DFT results

monoclinic NbTa4Hf3C8 [P2/m] / rev-vdW-DF2 / mean density of states in a window of roughly ±0.4 eV centred on E_F 0.276 states/eV per atom
AlB2-type tantalum diboride / MS2 / mean density of states in a window of roughly ±0.4 eV centred on E_F 0.310 states/eV per atom
monoclinic CuBaBSe3 [C2/m] / HSE06 hybrid DFT / minimum nearest-neighbour distance 1.921 angstrom
Ca2CdSbBi [Cmc21] / HSE06 hybrid DFT / theoretical max. energy gap near E_F 0.637 eV / theoretical HOMO-LUMO gap 0.637 eV
Zn2AuLa3, thin film exposing the (110) face, ~8 Å thick, outermost Au replaced by Cu / HSE12s+SOC / workfunction 3.03 eV
orthorhombic ordered Ba0.5Sr0.5Se0.25Te0.75 [Cmmm] / r2SCAN meta-GGA (remark: doubtful) / effective mass of electrons 0.38 mₑ
Cd4Hg3S6Se [R3m], neutral Se-on-S antisite (site 1 of 6), 42-atom cell, from the pure elements / r2SCAN meta-GGA / E_form 0.14 eV
Ti2InN [P63/mmc], H substituting for N, 1 in 8 / DFT (PBEsol) / mean density of states in a window of roughly ±0.4 eV centred on E_F 0.579 states/eV per atom